Calculated properties

[Meep, on r2SCAN] RuTaO4 in C2/m, gap: HSE06, wavelength: 248, period: 100, width: 30, height: 150: wire-grid extinction ratio at 248 nm = 17.0 dB, wire-grid transmittance at 248 nm = 57 %
[Meep, on r2SCAN+U with the gap of HSE06] tetragonal NiFe2O4 in P4122, #91: wire-grid extinction ratio at 248 nm = 28.1 dB, wire-grid transmittance at 248 nm = 46 %
[Meep, on r2SCAN] cubic LiTi4O8 in F-43m, #216: wire-grid extinction ratio at 248 nm = 14.8 dB, wire-grid transmittance at 248 nm = 58 %
[Meep, on r2SCAN] layered perovskite Sr2RuO4 in I4/mmm: wire-grid extinction ratio at 248 nm = 9.3 dB, wire-grid transmittance at 248 nm = 68 %